amorphous mixed oxide of indium, gallium and zinc in the atomic proportions 5:1:6, 9 non-hydroxyl O atoms (those within 4 Å of the defect) at interstitial H (charge -1; as a hydroxyl; nearest metals Zn at 2.3 Å, Zn at 2.4 Å, Zn at 2.5 Å, In at 2.5 Å and Zn at 2.8 Å)
functional: r²SCAN
remark: not checked against measurements; a learned potential made the glass; it may ionize in a larger cell; metals trap two of the electrons, and in HSE06 such forms are almost never as stable as charge +1; without the cell's charged background, about 0.2 eV higher per unit of positive charge
mean initial-state O 1s core-level shift (CLS) in binding energy vs. the same atoms without the defect: -0.14 eV